[HSE06 ΔSCF on r2SCAN+rVV10 geometries] a-InGaZnO4 functionalized with OH at 6.9 groups/nm², surface O atom (bonded to H and Ga; accepting an H bond from O; 0.4 Å below the surface's top heavy atom) (remark: its lab check passed, but had no case like this; one small patch, and a learned potential made the glass; the surface is metastable, as it has a lower form): core-level O 1s binding energy (from the vacuum level, calibrated to one measured line) = 536.49 eV, core-level O 1s binding-energy shift (relative to the substrate's own line) = 1.95 eV